compound	case	functional	remark	result
amorphous Ga-Zn mixed oxide with a molar Ga-to-Zn ratio of 5:1	Zn atom (neighbours O at 1.91, 1.91, 1.95 and 2.48 Å; nearest metal Ga at 3.02 Å; 4.51 Å from the defect) at an O vacancy (charge +1; the missing O was bonded to 3 Ga; nearest metals Ga at 1.7 Å, Ga at 1.8 Å, Ga at 2.3 Å, Ga at 3.4 Å and Ga at 3.4 Å)	LAK on r2SCAN geometries	a learned potential made the glass; this form is never the stable one in HSE06	s-projected atomic spin population (PAW sphere) 0.002 electrons; n$_p$↑ − n$_p$↓ within the atomic PAW sphere 0.002 electrons; n$_d$↑ − n$_d$↓ in the atom's PAW sphere 0.003 electrons
non-crystalline In–Ga–Zn oxide with [In]:[Ga]:[Zn] = 3:2:1	Ga atom (neighbours O at 1.83, 1.83 and 1.83 Å; nearest metal In at 3.06 Å; 2.01 Å from the defect) at an O vacancy (charge +1; the missing O was bonded to 1 In, 2 Ga and 1 Zn; nearest metals In at 2.0 Å, Ga at 2.0 Å, Zn at 2.5 Å, Ga at 2.5 Å and Ga at 3.5 Å)	HSE06 on r2SCAN geometries	a learned potential made the glass; this form is never the stable one in HSE06	s-projected atomic spin population (PAW sphere) 0.035 electrons; n$_p$↑ − n$_p$↓ within the atomic PAW sphere 0.070 electrons; n$_d$↑ − n$_d$↓ in the atom's PAW sphere 0.015 electrons
amorphous Ga-Zn mixed oxide with a molar Ga-to-Zn ratio of 1:2	O atom (neighbours Ga at 1.84 Å (which has 4 O), Zn at 1.93 Å (3 O), Zn at 2.14 Å (4 O); 2.18 Å from the defect) at an O vacancy holding one H (charge 0; as H on metal; the missing O was bonded to 1 Ga and 2 Zn; nearest metals Ga at 1.8 Å, Zn at 1.9 Å, Zn at 2.1 Å, Zn at 3.0 Å and Ga at 3.4 Å)	r²SCAN	a learned potential made the glass; this form is never the stable one in HSE06	s-projected atomic spin population (PAW sphere) 0.004 electrons; n$_p$↑ − n$_p$↓ within the atomic PAW sphere 0.053 electrons
amorphous In-Ga oxide (In:Ga = 1:1)	In atom (neighbours O at 2.05, 2.14, 2.39 and 2.49 Å; nearest metal Ga at 3.24 Å; 2.65 Å from the defect) with the most spin in its sphere at an O vacancy holding one H (charge 0; as H on metal; the missing O was bonded to 2 In and 1 Ga; nearest metals Ga at 1.8 Å, In at 2.3 Å, In at 2.6 Å, In at 3.7 Å and In at 3.7 Å)	HSE06 on r2SCAN geometries	a learned potential made the glass; it may ionize in a larger cell; this form is never the stable one in HSE06	s-projected atomic spin population (PAW sphere) 0.268 electrons; n$_p$↑ − n$_p$↓ within the atomic PAW sphere 0.060 electrons; n$_d$↑ − n$_d$↓ in the atom's PAW sphere 0.001 electrons
amorphous In-Ga-Zn oxide (In:Ga:Zn = 2:1:2)	Zn atom (neighbours O at 1.97, 2.00, 2.06 and 2.16 Å; H at 1.66 Å; nearest metal Zn at 2.63 Å; 1.66 Å from the defect) at interstitial H (charge 0; as H on metal; nearest metals Zn at 1.7 Å, Ga at 3.0 Å, Zn at 3.4 Å, In at 3.4 Å and In at 3.5 Å)	r²SCAN	a learned potential made the glass; the structure isn't a minimum in HSE06; this form is never the stable one in HSE06	s-projected atomic spin population (PAW sphere) -0.001 electrons; n$_p$↑ − n$_p$↓ within the atomic PAW sphere 0.021 electrons; n$_d$↑ − n$_d$↓ in the atom's PAW sphere 0.088 electrons
amorphous InGaZnO$_4$ (a-InGaZnO$_4$)	H atom (neighbours Zn at 1.71 Å (which has 3 O), Zn at 2.00 Å (5 O); nearest O at 2.22 and 2.42 Å) with the most spin in its sphere at interstitial H (charge 0; as H on metal; nearest metals Zn at 1.7 Å, Zn at 2.0 Å, Ga at 2.7 Å, Zn at 2.9 Å and In at 3.2 Å)	r²SCAN	a learned potential made the glass; this form is never the stable one in HSE06	s-projected atomic spin population (PAW sphere) 0.229 electrons
non-crystalline In–Ga–Zn oxide with [In]:[Ga]:[Zn] = 1:4:1	Ga atom (neighbours O at 1.83, 1.86, 1.86 and 1.89 Å; nearest metal Ga at 2.82 Å; 2.0 Å from the defect) at an O vacancy (charge +1; the missing O was bonded to 1 In and 2 Ga; nearest metals Ga at 1.8 Å, Ga at 2.0 Å, In at 3.1 Å, Ga at 3.2 Å and Zn at 3.3 Å)	HSE06 on r2SCAN geometries	a learned potential made the glass; this form is never the stable one in HSE06	s-projected atomic spin population (PAW sphere) 0.006 electrons; n$_p$↑ − n$_p$↓ within the atomic PAW sphere 0.012 electrons; n$_d$↑ − n$_d$↓ in the atom's PAW sphere 0.009 electrons
amorphous Ga$_2$O$_3$ (a-Ga$_2$O$_3$)	O atom (neighbours Ga at 1.83 Å (which has 4 O), Ga at 1.87 Å (4 O), Ga at 1.90 Å (4 O); 2.7 Å from the defect) at interstitial H (charge 0; as a hydroxyl; nearest metals Ga at 2.1 Å, Ga at 2.5 Å, Ga at 2.6 Å, Ga at 3.0 Å and Ga at 3.0 Å)	HSE06 on r2SCAN geometries	a learned potential made the glass; it may ionize in a larger cell; this form is never the stable one in HSE06	s-projected atomic spin population (PAW sphere) 0.012 electrons; n$_p$↑ − n$_p$↓ within the atomic PAW sphere 0.046 electrons
non-crystalline In–Ga–Zn oxide with [In]:[Ga]:[Zn] = 1:3:6	Zn atom (neighbours O at 2.00, 2.02 and 2.06 Å; nearest metal Zn at 2.72 Å; 2.1 Å from the defect) at an O vacancy (charge +1; the missing O was bonded to 1 Ga and 3 Zn; nearest metals Zn at 1.8 Å, Zn at 2.1 Å, Zn at 2.3 Å, Ga at 2.7 Å and Zn at 2.9 Å)	HSE06 on r2SCAN geometries	a learned potential made the glass; this form is never the stable one in HSE06	s-projected atomic spin population (PAW sphere) 0.076 electrons; n$_p$↑ − n$_p$↓ within the atomic PAW sphere 0.060 electrons; n$_d$↑ − n$_d$↓ in the atom's PAW sphere 0.002 electrons
non-crystalline In–Ga–Zn oxide with [In]:[Ga]:[Zn] = 1:1:2	O atom (neighbours Ga at 1.85 Å (which has 3 O), Zn at 2.00 Å (4 O), In at 2.26 Å (6 O); 2.75 Å from the defect) at an O vacancy (charge +1; the missing O was bonded to 1 In, 1 Ga and 2 Zn; nearest metals Ga at 1.7 Å, Zn at 2.2 Å, In at 2.4 Å, Zn at 2.9 Å and Ga at 3.2 Å)	r²SCAN	a learned potential made the glass; this form is never the stable one in HSE06	s-projected atomic spin population (PAW sphere) 0.005 electrons; n$_p$↑ − n$_p$↓ within the atomic PAW sphere 0.056 electrons
non-crystalline In–Ga–Zn oxide with [In]:[Ga]:[Zn] = 2:3:1	Ga atom (neighbours O at 1.84, 1.86, 1.94 and 1.96 Å; nearest metal In at 2.99 Å; 2.01 Å from the defect) at an O vacancy (charge +1; the missing O was bonded to 1 In and 2 Ga; nearest metals Ga at 1.8 Å, Ga at 2.0 Å, In at 2.3 Å, Ga at 3.4 Å and Zn at 3.6 Å)	HSE06 on r2SCAN geometries	a learned potential made the glass; this form is never the stable one in HSE06	s-projected atomic spin population (PAW sphere) 0.010 electrons; n$_p$↑ − n$_p$↓ within the atomic PAW sphere 0.017 electrons; n$_d$↑ − n$_d$↓ in the atom's PAW sphere 0.009 electrons
non-crystalline In–Ga–Zn oxide with [In]:[Ga]:[Zn] = 1:2:1	In atom (neighbours O at 2.10, 2.16, 2.21, 2.22, 2.25 and 2.34 Å; nearest metal Zn at 2.92 Å; 2.89 Å from the defect) at interstitial H (charge 0; as H on metal; nearest metals Zn at 1.7 Å, Ga at 2.5 Å, Ga at 2.8 Å, Ga at 2.9 Å and In at 2.9 Å)	r²SCAN	a learned potential made the glass; this form is never the stable one in HSE06	s-projected atomic spin population (PAW sphere) -0.001 electrons; n$_p$↑ − n$_p$↓ within the atomic PAW sphere -0.002 electrons; n$_d$↑ − n$_d$↓ in the atom's PAW sphere 0.000 electrons